DFT-PBEsol gives neutral Al_Co (next to 12 Co) in cubic Co7Al (Fm-3m) (32 atoms per supercell) (remark: doubtful) a total spin magnetic moment of the cell of 36.29 μB.
DFT (LDA) predicts that the (110) face of tetragonal Sn4BiTe5 (I4/m) (14.1 Å thin film) has an E_vac − EF of 4.0 eV.